* α-alumina (space group R-3c), zinc-germanium pair (Zn_Al–Ge_Al), charge -1, spin 1/2, about C3 symmetry, nucleus: O with 3 Al at 1.82 to 1.93 Å and 1 Ge at 2.07 Å, 2.07 Å from the atom with the most spin, mean of 3 alike: HSE06 (remark: this charge is never the stable one) isotropic hyperfine interaction with the oxygen-17 nucleus -131 MHz, ¹⁷O anisotropic HFCC A_aniso (A∥ = A_iso + 2A_aniso) -18.8 MHz, oxygen-17 quadrupole coupling constant (QCC) 2.42 MHz, EFG asymmetry (V_xx − V_yy)/V_zz 0.46, N↑ − N↓ in the atom's Voronoi cell 0.117 electrons, atomic s spin population ρ_s (PAW sphere) 0.015 electrons
* monoclinic gallium oxide, iron-fluorine pair (Fe_Ga–F_O), charge 0, spin 2, on the O site with 3 Ga at a mean 1.91 Å and the Ga site with 6 O at a mean 2.00 Å, about C1 symmetry, nucleus: O with 3 Ga at 1.86 to 2.01 Å and 1 Fe at 2.19 Å, 2.19 Å from the atom with the most spin, mean of 2 alike: PBEsol on HSE06 geometries isotropic hyperfine interaction with the oxygen-17 nucleus -9.55 MHz, ¹⁷O anisotropic HFCC A_aniso (A∥ = A_iso + 2A_aniso) -2.06 MHz, N↑ − N↓ in the atom's Voronoi cell 0.059 electrons
* monoclinic hafnium oxide (space group P2_1/c), tungsten-carbon pair (W_Hf–C_O), charge -2, spin 1, on the O site with 4 Hf at a mean 2.20 Å, about C1 symmetry, nucleus: O with 3 Hf at 2.10 to 2.23 Å and 1 W at 2.17 Å, 2.17 Å from the atom with the most spin: DD-PBE0 on HSE06 geometries isotropic hyperfine interaction with the oxygen-17 nucleus -1.47 MHz, ¹⁷O anisotropic HFCC A_aniso (A∥ = A_iso + 2A_aniso) -2.31 MHz, oxygen-17 quadrupole coupling constant (QCC) -1.71 MHz, N↑ − N↓ in the atom's Voronoi cell 0.053 electrons
* alpha-quartz germanium dioxide, hafnium incorporated on the germanium sublattice (Hf_Ge), charge +1, spin 1/2, about C1 symmetry, nucleus: O with 2 Ge at 1.75 Å, 2.91 Å from the atom with the most spin: DD-PBE0 on HSE06 geometries isotropic hyperfine interaction with the oxygen-17 nucleus -6.06 MHz, ¹⁷O anisotropic HFCC A_aniso (A∥ = A_iso + 2A_aniso) -2.53 MHz, oxygen-17 quadrupole coupling constant (QCC) -7.35 MHz, N↑ − N↓ in the atom's Voronoi cell 0.012 electrons
* antiferrodistortive strontium titanate, hydrogen-magnesium pair (H_i–Mg_Ti), charge 0, spin 1/2, about C1 symmetry, nucleus: O with 1 Ti at 2.02 Å, 1 Mg at 2.05 Å and 3 Sr at 2.77 to 2.81 Å, with the most spin: r2SCAN on HSE06 geometries (remark: this charge is never the stable one; some of the distortion may be the host's own; in a test radical the isotropic part was over 25% off the all-electron value) isotropic hyperfine interaction with the oxygen-17 nucleus -68.5 MHz, ¹⁷O anisotropic HFCC A_aniso (A∥ = A_iso + 2A_aniso) -90.5 MHz
* rutile (titanium dioxide), hydrogen-magnesium pair (H_i–Mg_Ti), charge 0, spin 1/2, about C1 symmetry, nucleus: O with 3 Ti at 1.92 to 2.01 Å, 2.69 Å from the atom with the most spin: HSE06 (remark: this charge is never the stable one) isotropic hyperfine interaction with the oxygen-17 nucleus -3.87 MHz, ¹⁷O anisotropic HFCC A_aniso (A∥ = A_iso + 2A_aniso) -4.13 MHz, oxygen-17 quadrupole coupling constant (QCC) 1.70 MHz, EFG asymmetry (V_xx − V_yy)/V_zz 0.79, N↑ − N↓ in the atom's Voronoi cell 0.022 electrons, atomic s spin population ρ_s (PAW sphere) 0.001 electrons
* monoclinic ZrO2 (space group P21/c), Cl on O's site next to a vacancy of O, charge +2, spin 1/2, on the O site with 3 Zr at a mean 2.09 Å and the O site with 3 Zr at a mean 2.09 Å, about C1 symmetry, nucleus: O with 4 Zr at 2.08 to 2.33 Å, 5.63 Å from the atom with the most spin: DD-PBE0 on HSE06 geometries isotropic hyperfine interaction with the oxygen-17 nucleus -7.72 MHz, ¹⁷O anisotropic HFCC A_aniso (A∥ = A_iso + 2A_aniso) -1.10 MHz, oxygen-17 quadrupole coupling constant (QCC) 0.94 MHz, N↑ − N↓ in the atom's Voronoi cell 0.008 electrons
* alpha-quartz silica (space group P3_221), zirconium-zirconium pair (Zr_Si–Zr_Si), charge +1, spin 1/2, about C1 symmetry, nucleus: O with 2 Zr at 2.10 to 2.17 Å, with the most spin: DD-PBE0 on HSE06 geometries isotropic hyperfine interaction with the oxygen-17 nucleus -51.2 MHz, ¹⁷O anisotropic HFCC A_aniso (A∥ = A_iso + 2A_aniso) -133 MHz, oxygen-17 quadrupole coupling constant (QCC) -15.8 MHz, N↑ − N↓ in the atom's Voronoi cell 0.933 electrons
* HZO (space group Pc), tantalum-scandium pair (Ta_Hf–Sc_Hf), polar orthorhombic phase, Hf and Zr in alternate (001) planes, charge -1, spin 1/2, about C1 symmetry, nucleus: O with 2 Zr at 2.13 to 2.20 Å, 1 Sc at 2.15 Å and 1 Ta at 2.20 Å, 2.2 Å from the atom with the most spin: HSE06 isotropic hyperfine interaction with the oxygen-17 nucleus 0.52 MHz, ¹⁷O anisotropic HFCC A_aniso (A∥ = A_iso + 2A_aniso) -3.60 MHz, oxygen-17 quadrupole coupling constant (QCC) 0.95 MHz, EFG asymmetry (V_xx − V_yy)/V_zz 0.31, N↑ − N↓ in the atom's Voronoi cell 0.036 electrons, p-orbital spin population in the atom's PAW sphere 0.008 electrons
* hafnon (hafnium silicate), vacancy-silicon pair (Vac_O–Si_Hf), charge +1, spin 1/2, about Cs symmetry, nucleus: O with 1 Si at 1.63 Å and 2 Hf at 2.09 to 2.31 Å, 3.27 Å from the atom with the most spin, mean of 2 alike: HSE06 (remark: this charge is never the stable one) isotropic hyperfine interaction with the oxygen-17 nucleus -3.80 MHz, ¹⁷O anisotropic HFCC A_aniso (A∥ = A_iso + 2A_aniso) -1.57 MHz, N↑ − N↓ in the atom's Voronoi cell 0.018 electrons, p-orbital spin population in the atom's PAW sphere 0.006 electrons
* IGZO (space group P2/m), zinc-tin pair (Zn_Ga–Sn_Ga), Ga and Zn ordered in rows, charge +1, spin 1/2, about C1 symmetry, nucleus: O with 1 Ga at 1.94 Å and 2 Zn at 2.06 to 2.11 Å, with the most spin: PBEsol on HSE06 geometries isotropic hyperfine interaction with the oxygen-17 nucleus -19.2 MHz, ¹⁷O anisotropic HFCC A_aniso (A∥ = A_iso + 2A_aniso) -59.3 MHz, oxygen-17 quadrupole coupling constant (QCC) -3.41 MHz, N↑ − N↓ in the atom's Voronoi cell 0.397 electrons
* cubic yttrium oxide (space group Ia-3), vacancy-silicon pair (Vac_O–Si_Y), charge +2, spin 1/2, on the Y site with 6 O at a mean 2.28 Å, about C1 symmetry, nucleus: O with 1 Si at 1.68 Å and 3 Y at 2.46 to 2.76 Å, 2.46 Å from the atom with the most spin: r2SCAN on HSE06 geometries (remark: in a test radical the isotropic part was over 25% off the all-electron value) isotropic hyperfine interaction with the oxygen-17 nucleus -14.6 MHz, ¹⁷O anisotropic HFCC A_aniso (A∥ = A_iso + 2A_aniso) -2.59 MHz
* bixbyite indium oxide, titanium-nitrogen pair (Ti_In–N_O), charge +1, spin 1/2, on the In site with 6 O at a mean 2.19 Å, about C1 symmetry, nucleus: O with 3 In at 2.12 to 2.25 Å and 1 Ti at 2.14 Å, 2.58 Å from the atom with the most spin: HSE06 (remark: this charge is never the stable one) isotropic hyperfine interaction with the oxygen-17 nucleus -32.6 MHz, ¹⁷O anisotropic HFCC A_aniso (A∥ = A_iso + 2A_aniso) -15.9 MHz, oxygen-17 quadrupole coupling constant (QCC) -2.07 MHz, EFG asymmetry (V_xx − V_yy)/V_zz 0.12, N↑ − N↓ in the atom's Voronoi cell 0.093 electrons, atomic s spin population ρ_s (PAW sphere) 0.005 electrons
* ZrSiO4 (space group I41/amd), Al on Si's site next to Al on Si's site, charge -1, spin 1/2, about Cs symmetry, nucleus: O with 1 Al at 1.81 Å and 2 Zr at 2.22 to 2.34 Å, with the most spin: r2SCAN on HSE06 geometries (remark: this charge is never the stable one; in a test radical the isotropic part was over 25% off the all-electron value) isotropic hyperfine interaction with the oxygen-17 nucleus -76.3 MHz, ¹⁷O anisotropic HFCC A_aniso (A∥ = A_iso + 2A_aniso) -97.8 MHz
* periclase (magnesium oxide), scandium-scandium pair (Sc_Mg–Sc_Mg), charge +1, spin 1/2, about D2h symmetry, nucleus: O with 6 Mg at 2.09 to 2.10 Å, 4.71 Å from the atom with the most spin, mean of 2 alike: r2SCAN on HSE06 geometries (remark: in a test radical the isotropic part was over 25% off the all-electron value) isotropic hyperfine interaction with the oxygen-17 nucleus -2.37 MHz, ¹⁷O anisotropic HFCC A_aniso (A∥ = A_iso + 2A_aniso) -0.29 MHz